Sc₃Co₂Al₄ (space group P6̄) | PBEsol+DMFT | long-time d-shell moment in the paramagnet (maximum over sites): 0.374 μB | largest instantaneous d-shell magnetic moment: 1.422 μB
(110) full-Heusler Ba₂AuSb surface, 14.3 Å film | r²SCAN+D3(BJ) | electron affinity (EA): 2.4 eV
ordered Cd₀.₂₅Hg₀.₂₅Zn₀.₅Se (space group P4̄2m) | LDA | theoretical largest gap near EF: 0.278 eV | theoretical energy separation between the highest filled and lowest empty states: 0.278 eV
cubic Hf₃N₄ (space group I4̄3d), point defect La_Hf, 1 in 12 | LDA (remark: doubtful: it includes the strain energy of another functional's geometry) | ΔE_sub: 3.9 eV
(100) BaGa₄ surface (space group I4/mmm), 13.6 Å film | r²SCAN+SOC (remark: doubtful) | electronic DOS in a window of about ±0.2 eV centered on the Fermi energy: 0.423 states/eV per atom
(001) Ru₂CuAl₃ surface (space group Pmma), 12.6 Å film | r²SCAN+SOC | surface formation energy: 1.5 J m-2
3C-SiC (space group F-43m), Cd substituting for Si, 1 in 27 | PBEsol+D3(BJ) (remark: doubtful: it includes the strain energy of another functional's geometry) | ΔE_sub: 5.9 eV
In₂Al₄P₃As₃ (space group P3m1), point defect Sb_P (site 3 of 3), 1 in 12 | HISS | theoretical largest gap near EF: 1.898 eV | theoretical energy separation between the highest filled and lowest empty states: 1.898 eV
Pb3SnS4 (space group Amm2), neutral Sn-on-S antisite (next to 5 Pb), 24-atom cell | LDA | total spin moment per cell: 0.000 μB | max. atomic spin moment ms: 0.000 μB
SrHfO3 (space group Cmcm), Ru substituting for Sr (4-fold site), 1 in 8 | AM05 | ΔE_sub: 9.1 eV
L21 TaCo₂Al, point defect Ni_Al, 1 in 8 | r²SCAN (remark: doubtful) | lattice parameter along the a axis: 5.901 Å | mean dopant-site bond length (CN = 8): 2.599 Å | change in cell volume per atom: -1.019 %
LaYIr₂P₂O₂ (space group P4mm) | r²SCAN | lattice parameter along the a axis: 3.964 Å | c lattice constant: 8.386 Å